SrMnF6 (R-3m) was studied in RS-DDH, where its largest atomic spin magnetic moment equals 2.881 μ_B.

Within r2SCAN meta-GGA, FeInF6 (R-3) (remark: not the ground state) is found to have a largest atomic spin magnetic moment of 4.194 μ_B.